1. ZnCd$_3$S$_4$ (Amm2, no. 38): DFT (PBEsol) enthalpy of formation -0.65 eV/atom
2. PtTiSi (Pnma, no. 62): r2SCAN meta-GGA enthalpy of formation -1.07 eV/atom
3. SnSSe (Cm, no. 8), 2D sheet, 1 layer: optB88-vdW (remark: doubtful: it includes the strain energy of another functional's geometry) enthalpy of formation -0.35 eV/atom
4. Sn$_3$SiGe$_4$ (P$\bar{4}$3m, no. 215): DFT (PBE) enthalpy of formation 0.06 eV/atom
5. BiSbSeTe$_2$ (Pm, no. 6): PBE+D3 (remark: doubtful: it includes the strain energy of another functional's geometry) enthalpy of formation -0.23 eV/atom
6. GaInSSe (R3m, no. 160): r2SCAN+D4 (remark: doubtful: it includes the strain energy of another functional's geometry) enthalpy of formation -0.67 eV/atom
7. In$_8$AgNi$_3$ (P422, no. 89): r2SCAN meta-GGA enthalpy of formation -0.10 eV/atom
8. Ba2Sn (Pnma): DFT-LDA (remark: doubtful: it includes the strain energy of another functional's geometry) enthalpy of formation -0.62 eV/atom
9. ZrHf$_3$S$_4$Se$_4$ (P3m1, no. 156): DFT (PBEsol) (remark: doubtful: it includes the strain energy of another functional's geometry) enthalpy of formation -1.48 eV/atom
10. ZrHfS$_4$ (P2/m, no. 10), 2D sheet, 1 layer: optB88-vdW enthalpy of formation -1.79 eV/atom
11. Na3LiC2O6 (Cm): RPBE+D3 (remark: doubtful: it includes the strain energy of another functional's geometry) enthalpy of formation -1.74 eV/atom
12. AlInSb$_2$ (R3m, no. 160): DFT-LDA enthalpy of formation -0.10 eV/atom
13. AlCoLi$_2$O$_4$ (C2/m, no. 12): DFT (PBEsol) enthalpy of formation -2.21 eV/atom
14. TaAsO5 (C2/c): DFT (PBEsol) enthalpy of formation -2.08 eV/atom
15. TiZrPb$_2$O$_6$ (Amm2, no. 38): MACE-MPA-0+D3(BJ) (machine-learned potential) enthalpy of formation -2.56 eV/atom
16. Bi$_2$SbAs$_3$ (Cm, no. 8): SevenNet-l3i5 (machine-learned potential) enthalpy of formation 0.04 eV/atom